{"formula": "CaAu5Si2", "sg": "Immm", "case": "under uniaxial strain of -0.5% in the [010] direction", "xc": "HSE12s+SOC", "D(E) averaged from about 0.2 eV below to about 0.2 eV above E_F [states/eV per atom]": 0.264}
{"formula": "orthorhombic CuGeO3", "xc": "PBEsol+SOC", "D(E) averaged from about 0.2 eV below to about 0.2 eV above E_F [states/eV per atom]": 0.218, "max. atomic spin moment m_s [μ_B]": 0.595, "max. abs. orbital moment on a single atom [μ_B]": 0.038}
{"formula": "Mn3Sn", "sg": "Pm-3m", "xc": "r2SCAN meta-GGA", "remark": "not the ground state", "D(E) averaged from about 0.2 eV below to about 0.2 eV above E_F [states/eV per atom]": 1.086, "mean magnitude of the group velocity on the Fermi surface [10⁵ m/s]": 3.265, "DOS spin polarization near E_F [%]": -65.40, "G_Hill [GPa]": 42.31, "Young's modulus (Voigt–Reuss–Hill average) [GPa]": 102.9, "stiffness matrix element C11 [GPa]": 95.16}
{"formula": "Mo4AuGeC2", "sg": "P-6m2", "case": "under uniaxial strain of -1.6% in the [11-20] direction", "xc": "DFT-LDA", "D(E) averaged from about 0.2 eV below to about 0.2 eV above E_F [states/eV per atom]": 0.571}
{"formula": "Ba2PtCu", "sg": "R3m", "xc": "GGA-PBEsol", "D(E) averaged from about 0.2 eV below to about 0.2 eV above E_F [states/eV per atom]": 0.908, "mean magnitude of the group velocity on the Fermi surface [10⁵ m/s]": 3.036, "G_Hill [GPa]": 7.41, "Young's modulus (Voigt–Reuss–Hill average) [GPa]": 19.77, "stiffness matrix element C11 [GPa]": 54.72, "stiffness matrix element C12 [GPa]": 25.63}
{"formula": "CrRh3", "sg": "Pm-3m", "case": "biaxial ε_∥ = -1%, (001) plane", "xc": "r2SCAN meta-GGA", "D(E) averaged from about 0.2 eV below to about 0.2 eV above E_F [states/eV per atom]": 0.994, "mean magnitude of the group velocity on the Fermi surface [10⁵ m/s]": 5.067, "DOS spin polarization near E_F [%]": 22.91, "max. atomic spin moment m_s [μ_B]": 2.644}
{"formula": "TiS", "sg": "P-6m2", "case": "under 4 GPa", "xc": "GW (G0W0 from PBE)", "D(E) averaged from about 0.2 eV below to about 0.2 eV above E_F [states/eV per atom]": 0.132}
{"formula": "TiMoS2Te2", "sg": "P-6m2", "case": "biaxial ε_∥ = +2.25%, (0001) plane", "xc": "DFT-LDA", "remark": "doubtful: the smearing may have much effect on the result", "D(E) averaged from about 0.2 eV below to about 0.2 eV above E_F [states/eV per atom]": 0.651, "max. atomic spin moment m_s [μ_B]": 0.000}
{"formula": "AuPd4", "sg": "I4/mmm", "xc": "HSE06 hybrid DFT", "remark": "doubtful: it relaxed to a cell whose proportions differ from the given one's by over 8%", "D(E) averaged from about 0.2 eV below to about 0.2 eV above E_F [states/eV per atom]": 0.895}
{"formula": "VZnCd2Pb3", "sg": "C2/m", "xc": "GGA-PBEsol", "remark": "not the ground state", "D(E) averaged from about 0.2 eV below to about 0.2 eV above E_F [states/eV per atom]": 0.854, "DOS spin polarization near E_F [%]": 40.38, "max. atomic spin moment m_s [μ_B]": 2.450}
{"formula": "Y4CoNi3Sn2", "sg": "Cm", "case": "biaxial ε_∥ = -1.5%, (010) plane", "xc": "DFT-LDA", "D(E) averaged from about 0.2 eV below to about 0.2 eV above E_F [states/eV per atom]": 0.711}
{"formula": "Hf4Ti2SiGe3", "sg": "Amm2", "case": "ε = +2.4% along [100], all other strain components zero", "xc": "GGA-PBEsol", "D(E) averaged from about 0.2 eV below to about 0.2 eV above E_F [states/eV per atom]": 0.898, "strain-induced change in total energy [meV/atom]": 7.058, "axial stress under uniaxial loading (tensile positive) [GPa]": 5.224}
{"formula": "ZrAg3", "sg": "P4/nmm", "xc": "DFT-LDA", "D(E) averaged from about 0.2 eV below to about 0.2 eV above E_F [states/eV per atom]": 0.504}
{"formula": "CuIn2Bi", "sg": "R3m", "xc": "r2SCAN meta-GGA", "D(E) averaged from about 0.2 eV below to about 0.2 eV above E_F [states/eV per atom]": 0.426, "mean magnitude of the group velocity on the Fermi surface [10⁵ m/s]": 9.088}
{"formula": "D019 WCo3", "case": "spin polarisation off", "xc": "LDA (VWN)", "remark": "doubtful: the smearing may have much effect on the result", "D(E) averaged from about 0.2 eV below to about 0.2 eV above E_F [states/eV per atom]": 1.003}
{"formula": "TiC", "sg": "P-6m2", "xc": "GGA-PBEsol", "D(E) averaged from about 0.2 eV below to about 0.2 eV above E_F [states/eV per atom]": 0.199}